First-principles data

MgHgZnSe3 (space group P3m1) / PBEsol / formation energy from the elements: -0.54 eV per atom
MgAlCH (space group P4/mmm) / PBE / formation energy from the elements: 0.12 eV per atom
Ga5AlAs5Sb (space group P3m1) / PBE (remark: doubtful: it includes the strain energy of another functional's geometry) / formation energy from the elements: -0.30 eV per atom
B4N3As (space group P3m1) / PBEsol / formation energy from the elements: -0.44 eV per atom
Mg6AuAg (space group P4/mmm) / PET-OMat-S (machine-learned potential) / formation energy from the elements: -0.22 eV per atom
TaCrC2 (space group R-3m) / PBEsol / formation energy from the elements: -0.25 eV per atom
La2ScBiO6 (space group Fm-3m) / PBEsol / formation energy from the elements: -2.52 eV per atom
Eu2SnBi3 (space group P63/mmc) / PBE+U / formation energy from the elements: -0.40 eV per atom